Calculated properties

r2SCAN+rVV10 predicts that Cu10Sn3 in P63/m has a total magnetic moment per atom of 0.00 μ_B/atom.